Calculated properties

With PET-OMat-S (machine-learned potential), we obtain for monoclinic Co₂Ni₃Si₁₀ in C2/m (biaxially strained by -2% in the (001) plane) an energy relative to the unstrained cell of 6.457 meV/atom and a mean in-plane stress, positive in tension of -4.099 GPa.
Calculations on monoclinic ZnSnO₃ in C2/m (uniaxially strained by +1% along [010]) with PBEsol yield an energy relative to the unstrained cell of 0.780 meV/atom and a uniaxial stress, positive in tension of 2.170 GPa.
Calculations on orthorhombic TaMoIr₃Co₃ in Amm2 (+1.5% (010) biaxial strain, out-of-plane dimension fixed) with MACE-MPA-0 (machine-learned potential) yield an energy relative to the unstrained cell of 11.73 meV/atom and a mean in-plane stress, positive in tension of 8.880 GPa.
With r2SCAN+D3(BJ), we obtain for monoclinic TiSnS₄ in Cm (biaxially strained by -3% in the (100) plane) an energy relative to the unstrained cell of 21.64 meV/atom and a mean in-plane stress, positive in tension of -5.505 GPa.
With MACE-MPA-0 (machine-learned potential), we obtain for monoclinic ordered ZnS₀.₅Se₀.₅ in Cm (biaxially strained by -1% in the (100) plane) an energy relative to the unstrained cell of 1.851 meV/atom and a mean in-plane stress, positive in tension of -1.375 GPa.
With PET-OMat-S (machine-learned potential), we obtain for TiMoN2O2 in C2/m (+1% biaxial strain in the (010) plane, other dimensions held) an energy relative to the unstrained cell of 2.507 meV/atom and a mean in-plane stress, positive in tension of 2.982 GPa.
Calculations on orthorhombic W₂GeSiO₈ in Pmmm (shear strain of +4.5% between the [001] and [100] directions) with PET-MAD-S 1.6 (machine-learned potential) yield an energy relative to the unstrained cell of 9.947 meV/atom and a shear stress of 7.023 GPa.
Calculations on orthorhombic YSc₂In₂N₅ in Immm (biaxially strained by +1.6% in the (001) plane) with PBE yield an energy relative to the unstrained cell of 7.360 meV/atom and a mean in-plane stress, positive in tension of 5.628 GPa.
Calculations on SrMgS2 in R-3m (+1% uniaxial strain along [11-20]) with PBE yield an energy relative to the unstrained cell of 0.489 meV/atom and a uniaxial stress, positive in tension of 0.739 GPa.
With SevenNet-l3i5 (machine-learned potential), we obtain for tetragonal Pb₂CuTeO₆ in I4/m (biaxially strained by +2% in the (001) plane) an energy relative to the unstrained cell of 5.246 meV/atom and a mean in-plane stress, positive in tension of 2.894 GPa.
Calculations on rhombohedral ScZnAlO₄ in R3m (biaxially strained by +1% in the (0001) plane) with PBE yield an energy relative to the unstrained cell of 1.945 meV/atom and a mean in-plane stress, positive in tension of 2.739 GPa.
With rigid-ion Morse (force field), we obtain for trigonal Mg₂ZnO₃ in P3̄m1 (biaxially strained by +1.2% in the (0001) plane) an energy relative to the unstrained cell of 2.944 meV/atom and a mean in-plane stress, positive in tension of 4.112 GPa.
Calculations on trigonal CH in P3̄m1 (shear strain of +3% between the [112̄0] and [11̄00] directions) with PBE+D3(BJ) yield an energy relative to the unstrained cell of 4.518 meV/atom and a shear stress of 7.616 GPa.
With PET-OMat-S (machine-learned potential), we obtain for monoclinic ordered NiGe₀.₂₅Si₀.₇₅ in Pm (shear strain of +0.75% between the [100] and [001] directions) an energy relative to the unstrained cell of 0.272 meV/atom and a shear stress of 0.910 GPa.
With PET-OMat-S+D3(BJ) (machine-learned potential), we obtain for orthorhombic Zn₂CdO₃ in Cmc2₁ (biaxially strained by +3% in the (001) plane) an energy relative to the unstrained cell of 11.38 meV/atom and a mean in-plane stress, positive in tension of 4.332 GPa.
With MACE-MPA-0 (machine-learned potential), we obtain for orthorhombic BaSrRu₂O₆ in Imm2 (biaxially strained by -1.6% in the (001) plane) an energy relative to the unstrained cell of 5.081 meV/atom and a mean in-plane stress, positive in tension of -3.982 GPa.
With optB88-vdW, we obtain for monoclinic Sr₂PbSnO₆ in C2/m (biaxially strained by +1.5% in the (001) plane) an energy relative to the unstrained cell of 3.330 meV/atom and a mean in-plane stress, positive in tension of 2.631 GPa.
With PBEsol, we obtain for rhombohedral B₂NP in R3m (ε = +2.4% along [0001], all other strain components zero) an energy relative to the unstrained cell of 8.970 meV/atom and a uniaxial stress, positive in tension of 13.67 GPa.
Calculations on Ga2Al3As5 in I-4m2 (-1.6% biaxial strain in the (001) plane) with GFN1-xTB (tight binding) yield an energy relative to the unstrained cell of 3.028 meV/atom and a mean in-plane stress, positive in tension of -1.375 GPa.
Calculations on monoclinic Sn₅SbAs₆ in Cm (biaxially strained by +1% in the (100) plane) with PET-OMAD-S (machine-learned potential) yield an energy relative to the unstrained cell of 1.003 meV/atom and a mean in-plane stress, positive in tension of 0.649 GPa.
With PET-MAD-S 1.6+D3(BJ) (machine-learned potential), we obtain for a sheet of BiCl3 (-0.8% uniaxial strain in its plane, at right angles to a shortest lattice vector) an energy relative to the unstrained cell of 0.107 meV/atom and a uniaxial stress, positive in tension of -0.074 N/m.
Calculations on tetragonal ordered Hf₀.₂Zr₀.₈O₂ in I4/m (biaxially strained by -1.5% in the (001) plane) with PET-OMat-S+D3(BJ) (machine-learned potential) yield an energy relative to the unstrained cell of 9.562 meV/atom and a mean in-plane stress, positive in tension of -9.604 GPa.
With PET-MAD-S 1.6 (machine-learned potential), we obtain for orthorhombic Hf₂CN in Pmmn (biaxially strained by -0.8% in the (100) plane) an energy relative to the unstrained cell of 2.327 meV/atom and a mean in-plane stress, positive in tension of -3.925 GPa.
With CHGNet 0.3.0 (machine-learned potential), we obtain for cubic LiAg₃Cl₄ in P4̄3m (biaxially strained by -2% in the (001) plane) an energy relative to the unstrained cell of -0.065 meV/atom and a mean in-plane stress, positive in tension of -0.004 GPa.
With PBE, we obtain for Cu2ZnSnS4 in I-4 (+0.8% uniaxial strain along [001]) an energy relative to the unstrained cell of 0.188 meV/atom and a uniaxial stress, positive in tension of 0.400 GPa.
With GFN1-xTB (tight binding), we obtain for monoclinic ordered Sn₀.₂₅Ge₀.₅₆₂₅Si₀.₁₈₇₅ in Cm (biaxially strained by -2% in the (100) plane) an energy relative to the unstrained cell of 8.394 meV/atom and a mean in-plane stress, positive in tension of -2.694 GPa.
Calculations on orthorhombic InI in Cmcm (uniaxially strained by -0.8% along [010]) with PET-OMat-S+D3(BJ) (machine-learned potential) yield an energy relative to the unstrained cell of 0.233 meV/atom and a uniaxial stress, positive in tension of -0.275 GPa.
Calculations on rhombohedral ordered PbS₀.₇₅Se₀.₂₅ in R3̄m (uniaxially strained by -2.4% along [0001]) with LDA yield an energy relative to the unstrained cell of 2.403 meV/atom and a uniaxial stress, positive in tension of -1.299 GPa.
With rSCAN, we obtain for tetragonal TaP in I4₁md (ε = -2.4% along [100], all other strain components zero) an energy relative to the unstrained cell of 11.25 meV/atom and a uniaxial stress, positive in tension of -9.762 GPa.
With MACE-MPA-0 (machine-learned potential), we obtain for monoclinic ScGa₂AlO₆ in Cm (biaxially strained by -0.75% in the (100) plane) an energy relative to the unstrained cell of 0.833 meV/atom and a mean in-plane stress, positive in tension of -1.704 GPa.
With GFN1-xTB (tight binding), we obtain for Ge3Si5 in Amm2 (-0.8% uniaxial strain along [010]) an energy relative to the unstrained cell of 0.523 meV/atom and a uniaxial stress, positive in tension of -0.906 GPa.
With PET-OMAD-S+D3(BJ) (machine-learned potential), we obtain for orthorhombic BiInO₃ in Pnma (+3% (001) biaxial strain, out-of-plane dimension fixed) an energy relative to the unstrained cell of 23.66 meV/atom and a mean in-plane stress, positive in tension of 8.624 GPa.